Within r²SCAN with HSE06 band edges, a Li atom occupying a Ca lattice site (LiCa) in calcium magnesium diphosphate (CaMgP2O7) (P-1) (remark: further charges may be stable) is found to have a FWHM at 300 K of the luminescence from electron capture by a centre of charge 0 of 0.86 eV.

Within DFT-r2SCAN, the beta-Na2CuP2O7(100) surface (Na-terminated, with O beneath) is found to have a Cu magnetic moment (topmost sites, within atomic spheres) of 0.69 μ_B.

Within r²SCAN with HSE06 band edges, B on Ge's site in Ge7Si25 (P1) (site 1a at 0.87 0.37 0.75, in the growth that favours it most) is found to have an E_f(q = 0, E_F = E_VBM) of 1.13 eV and an E_f(q = -1, E_F = E_VBM) of 1.16 eV.

Within DFT-r2SCAN, a disordered solid solution of YxBi1−xF3 (x = 0.25) (Pnma) is found to have a mean nearest-neighbour Y–F distance of 2.34 angstrom and a mean nearest-neighbour Bi–F distance of 2.41 angstrom.